Computed values

## Pb3ScS4 (No. 221)
DFT-LDA results
remark: doubtful: the cell and its end members may not have kept one structure
energy of mixing from ScS and PbS in the Fm-3m structure: 194.2 meV/atom